Simulation summary

ScN2H6Cl3 (space group P-1) was studied in r2SCAN+rVV10, where its per-atom electron population of the occupied Sc(3d) states equals 1.2, its occupied Sc 3d band centre relative to the VBM equals -1.74 eV, its per-atom electron population of the occupied N(2p) states equals 4.3, its occupied N 2p band centre relative to the VBM equals -4.37 eV, its per-atom electron population of the occupied H(1s) states equals 0.4 and its occupied H 1s band centre relative to the VBM equals -5.70 eV.
NaCeSn2Br8 (space group P2/m) was studied in r2SCAN+U, where its per-atom electron population of the occupied Br(4p) states equals 5.4 and its occupied Br 4p band centre relative to the VBM equals -2.26 eV.
Cu2Mn2Ca3As4 (space group P-3m1) was studied in r²SCAN, where its per-atom electron population of the occupied As(4p) states equals 4.7 and its occupied As 4p band centre relative to the VBM equals -3.47 eV.
Within r²SCAN, MgZrTi2 (space group P4mm) is found to have a per-atom electron population of the occupied Zr(4d) states of 3.4, a centroid of the occupied Zr 4d PDOS (E_F = 0) of -1.30 eV, a per-atom electron population of the occupied Ti(3d) states of 2.9 and a centroid of the occupied Ti 3d PDOS (E_F = 0) of -1.15 eV.